Relaxed structures from a DFT study of the aqueous cleavage of the Si-O bond of Si(OH)3-OSiF3 (a cluster model of SiO2) by H3PO4; 3 further explicit waters

They can include metastable forms and fragments. Learned potentials proposed many of the starting structures.

An intermediate (3 F, 12 H, 11 O, 1 P and 2 Si atoms, singlet), relaxed in B3LYP-D4 in a continuum of water:
29
pbc="F F F"
O -0.86 1.034 -0.219
Si -0.711 -0.627 -0.508
O 0.412 -1.161 -1.607
O -1.612 -1.681 0.423
O -1.948 -0.575 -1.765
Si -1.954 -0.627 -3.335
F -3.401 -0.281 -3.905
F -0.968 0.414 -4.029
F -1.595 -2.047 -3.96
O 0.658 -0.771 3.342
P 0.972 0.058 2.077
O 2.483 0.328 2.16
O 0.18 1.415 2.136
O 0.58 -0.663 0.796
O 1.398 2.501 -1.122
O 3.499 1.559 0.249
O -1.535 -2 3.114
H -1.612 1.464 -0.654
H 1.306 -1.293 -1.26
H -2.453 -1.938 0.016
H 1.454 2.36 -2.08
H 2.924 0.85 1.344
H -0.349 1.537 1.293
H -2.281 -1.522 3.51
H 0.595 2.012 -0.841
H 2.743 1.897 -0.311
H 3.993 0.945 -0.317
H -0.262 -1.269 3.319
H -1.656 -1.919 2.132
